DFT results

- CoGa2Mg (010) (space group P21/c), film 10.7 angstroms in thickness: SevenNet-l3i5 (machine-learned potential) surface energy 1.0 J/m2